crystal & space group & system & theory & remark & result & observed \\
\hline
aluminum antimonide (AlSb) & - & [111] axis strained by -3%, remaining dimensions unchanged & hybrid DFT (HSE06) & - & theoretical band gap Eg 1.51 eV & unstrained AlSb (sphalerite, F-43m): band gap 1.6 eV (298 K) \\
intermetallic Gd₂Co₅IrPt₄ & Immm & - & HISS & doubtful: the cell isn't fully relaxed & mean atomic volume 17.1 A^3/atom & - \\